DFT results

Within r2SCAN+rVV10, single V atom on freestanding pristine monolayer 1T-ZrS₂ (where it lands) is found to have a net atomic charge of V from Bader analysis of 1.24 e, a minimum V–S separation of 2.27 Å and a minimum V–Zr separation of 3.16 Å.